With DFT-PBEsol, we obtain for a Be_Ga center (site 2 of 6) in Ga3As2Sb (No. 8) (16.7% Be doping) (remark: doubtful) a lattice constant c of 11.51 Å.
Calculations on RbO3Cl (R3m) with DFT-PBE (remark: doubtful) yield a lattice constant c of 9.231 Å. In experiments on it, a = 6.089, c = 8.174 Å.